DFT results

Task: estimate the DFT-LDA result for MgAl$_3$O [Pm-3m].
Answer: formation energy per atom -0.4 eV/atom

Task: estimate the PET-OMat-S (machine-learned potential) result for ordered MgSe$_{0.5}$S$_{0.5}$ [P-4m2] (superlattice period 2 + 2).
Answer: lattice thermal conductivity at 300 K, averaged over x, y and z 12.45 W m-1 K-1, lattice contribution to the thermal conductivity normal to the c axis at 300 K 14.17 W m-1 K-1, c-axis phonon thermal conductivity κ$_{ph}$ at T = 300 K 9.001 W m-1 K-1 and mean phonon thermal conductivity κ$_{ph}$ at 300 K, excluding phonon-isotope scattering 13.04 W m-1 K-1

Task: estimate the PET-OMat-S (machine-learned potential) result for orthorhombic LaLuO$_3$ (+2% [100] uniaxial strain).
Answer: V/N 15 Å³ per atom

Q: What does r²SCAN give for rhombohedral KScC₂O₆ [R3̄]?
A: The static ε$_r$ is 8.